hydrogen-terminated silicon (111) with one Si-H bond per top-layer atom, etch step (*Si)3Si• + SF4(g) → (*Si)3SiF + SF3(g) (the dangling bond taking F from SF4), 1.15 nm² slab model by r²SCAN+rVV10 (remark: not checked against measurements) -> ΔE_ads prior to reaction (< 0 when bound) -0.60 eV, energy of the adsorbed products relative to the separated reactants -1.97 eV
clean (001) surface of silicon with 2×1 periodicity, reaction H2O(g) → OH* + H* (dissociative adsorption; OH goes to the Si atom and H to the Ge atom) at neighbouring atoms of two dimers in one row (bare Si and bare Ge), lateral cell area of 2.36 nm² by r²SCAN+rVV10 (remark: not checked against measurements; the adsorbed state is at another site) -> adsorption energy of the reactant before it reacts (negative values mean binding) -0.95 eV
OH-terminated α-quartz SiO2(0001) (9.7 geminal silanols/nm²), etch step (*O)SiF3 + HF(g) → *OH + SiF4(g) (HF breaking the last Si-O back bond; once the site has reacted with 1 HF), A = 1.44 nm² per surface cell by RPBE//r²SCAN+rVV10 (remark: not checked against measurements) -> ΔE_ads before reaction (negative if bound) -0.15 eV, E_rxn, isolated reactants to isolated products -1.08 eV, reaction energy before product desorption, relative to the separated reactants -0.50 eV, ΔE_des of the gaseous product -0.58 eV
bare amorphous InGaZnO4 surface, etch step *In + *OH + HF(g) → *In-F + H2O(g) (HF turning OH into H2O, with its F going to In; once the site has reacted with 1 HF), A = 1.16 nm² per surface cell by rev-vdW-DF2//r²SCAN+rVV10 (remark: not checked against measurements; one patch of a glass that a learned potential made) -> ΔE_ads before reaction (negative if bound) -0.40 eV, E_rxn, isolated reactants to isolated products -0.02 eV, reaction energy before product desorption, relative to the separated reactants -0.34 eV, ΔE_des of the gaseous product 0.33 eV
adsorbate-free InP(001) in the 2×4 mixed-dimer structure, reaction In(CH3)3(g) → In(CH3)2* + CH3* (dissociative adsorption; In(CH3)2 goes to the P atom and CH3 to the In atom) at the two atoms of one dimer (bare In and bare P), lateral cell area of 2.77 nm² by r²SCAN+rVV10 (remark: not checked against measurements) -> adsorption energy of the reactant before it reacts (negative values mean binding) -0.95 eV, energy of the product relative to the separated reactants -1.38 eV
(0001) surface of β-Si3N4 with 6.0 NH2 nm⁻² and 6.0 NH nm⁻², etch step (*N)2(*NH)Si(NH2) + HF(g) → (*N)2(*NH)SiF + NH3(g) (HF replacing NH2, with a neighbouring group of the surface as the proton's relay), A = 1.50 nm² per surface cell by rev-vdW-DF2//r²SCAN+rVV10 (remark: not checked against measurements) -> ΔE_ads before reaction (negative if bound) -0.73 eV, E_rxn, isolated reactants to isolated products -0.92 eV, reaction energy before product desorption, relative to the separated reactants -1.28 eV, ΔE_des of the gaseous product 0.36 eV
bare α-Al2O3(0001), ligand transfer O* + MoF6 → O-MoF5* + F*, which hands F to a top Al atom (originally bonded to 3 O), 1.37 nm² cell by r²SCAN+rVV10 (remark: not checked against measurements) -> ΔE_ads before reaction (negative if bound) -2.39 eV
hydroxylated (-111) surface of monoclinic HfO2, bearing 2.3 terminal and 2.3 bridging OH groups per square nanometre, reaction O-H* + SiMe3(NEt2) → O-SiMe3* + HNEt2 (first ligand exchange), lateral cell area of 1.31 nm² by HSE06-D3(BJ)//r²SCAN+rVV10 (remark: not checked against measurements) -> adsorption energy of the reactant before it reacts (negative values mean binding) -1.20 eV, energy of reaction between isolated reactants and isolated products -1.06 eV, energy change from the separated reactants to the separated products, at the energetically preferred site found -1.25 eV, reaction energy ΔE, separated reactants → adsorbed products (before desorption) -1.51 eV, energy of desorption of the gaseous product 0.45 eV
F-passivated Ge(111), reaction H2(g) + F* → H* + HF(g) (exchange with a surface group; the two bonds swap partners) at a surface Ge atom, lateral cell area of 1.25 nm² by r²SCAN+rVV10 (remark: not checked against measurements) -> adsorption energy of the reactant before it reacts (negative values mean binding) -0.03 eV, energy of reaction between isolated reactants and isolated products 0.14 eV
H-precovered 4H-SiC(000-1) surface with bilayer steps, bare only where the reaction needs open sites, reaction C2H2(g) → C2H2* (addition to dangling bonds; one C atom bonds to each site) at two neighbouring atoms of a step's edge (bare Si and bare Si), lateral cell area of 2.62 nm² by ωB97M-V//r²SCAN+rVV10 (remark: not checked against measurements; a structure isn't fully relaxed; its electronic state is in doubt) -> adsorption energy of the reactant before it reacts (negative values mean binding) -0.17 eV, energy of the product relative to the separated reactants -4.41 eV
clean GaP(110), reaction Mg(C5H5)2(g) → MgC5H5* + C5H5* (dissociative adsorption; MgC5H5 goes to the P atom and C5H5 to the Ga atom) at two bonded surface atoms (bare Ga and bare P), 1.25 nm² cell by rev-vdW-DF2//r²SCAN+rVV10 (remark: not checked against measurements) -> adsorption energy of the reactant before it reacts (negative values mean binding) -1.06 eV, energy of the product relative to the separated reactants -0.56 eV
clean Si0.25Ge0.75(001)-2×1, reaction GeH4(g) → GeH3* + H* (dissociative adsorption) at the two atoms of one dimer (bare Si and bare Si), 2.51 nm² cell by rev-vdW-DF2//r²SCAN+rVV10 (remark: not checked against measurements; one random arrangement of the alloy) -> adsorption energy of the reactant before it reacts (negative values mean binding) -0.31 eV, energy of the product relative to the separated reactants -2.05 eV